MgSn2O3 in R-3, (0001) surface
functional: r2SCAN meta-GGA
E_vac − E_VBM: 4.8 eV

Rb3ScV2O8 in No. 164, (0001) facet
functional: r2SCAN meta-GGA
E_vac − E_VBM: 5.8 eV

HgCd4Te5 in No. 82, (210) facet
functional: r2SCAN+rVV10
E_vac − E_VBM: 5.4 eV

copper indium telluride in No. 122, (110) facet
functional: r2SCAN meta-GGA
E_vac − E_VBM: 4.8 eV

rubidium metatitanate in No. 63, (110) facet
functional: r2SCAN+rVV10
E_vac − E_VBM: 2.8 eV

Gd4Ga2O9 in No. 14, (011) facet
functional: r2SCAN meta-GGA
E_vac − E_VBM: 5.4 eV

SrZrTe3 in No. 62, (101) facet
functional: r2SCAN+rVV10
E_vac − E_VBM: 4.9 eV

BaSm2O4 in Pnma, (001) surface
functional: r2SCAN meta-GGA
remark: 4f levels left out
E_vac − E_VBM: 4.8 eV

C3AsN3F8 in No. 15, (001) facet
functional: r2SCAN+rVV10
E_vac − E_VBM: 9.0 eV

SrCoOSe in No. 186, (10-10) facet
functional: r2SCAN+rVV10
E_vac − E_VBM: 4.6 eV

CsTmCdTe3 in No. 63, (010) facet
functional: r2SCAN+rVV10
remark: 4f levels left out
E_vac − E_VBM: 2.8 eV

aluminum tantalate in No. 65, (010) facet
functional: r2SCAN meta-GGA
E_vac − E_VBM: 7.5 eV